Computed values

cubic diamond (C), Mg–Be defect pair (MgC–BeC), charge +1, spin 1/2, about Cs symmetry, nucleus: C with 4 C at 1.48 to 1.55 Å, 1.48 Å from the atom with the most spin, mean of 2 alike by HSE06 → isotropic ¹³C hyperfine coupling a -15.1 MHz, axial ¹³C hyperfine coupling b (A∥ = a + 2b) 1.60 MHz, net spin on the atom (in its Voronoi cell) 0.000 electrons, net s spin on the atom (in its PAW sphere) -0.002 electrons, net p spin on the atom (in its PAW sphere) -0.005 electrons
4H-SiC (P63mc), Si on C's site next to Ti on Si's site, 4H polytype, charge +1, spin 1/2, on the quasi-cubic site of C and the quasi-cubic site of Si, about C3v symmetry, nucleus: C with 3 Si at 1.86 to 1.90 Å and 1 Ti at 1.97 Å, 3.02 Å from the atom with the most spin, mean of 3 alike by DD-PBE0 on HSE06 geometries → isotropic ¹³C hyperfine coupling a 6.05 MHz, axial ¹³C hyperfine coupling b (A∥ = a + 2b) 4.57 MHz, net spin on the atom (in its Voronoi cell) 0.041 electrons